We ran r²SCAN+D3(BJ) on TiF₂ (R3m, rhombohedral) (remark: without LO-TO splitting) and found that its highest-frequency Γ mode without LO–TO splitting is 585 cm-1.